Computed values

- Pd2P4S5O7 (P1): WC (remark: doubtful: it includes the strain energy of another functional's geometry) alloy formation enthalpy from the Pmna parent compounds PdP2O6 and PdP2S6 -3.971 meV/atom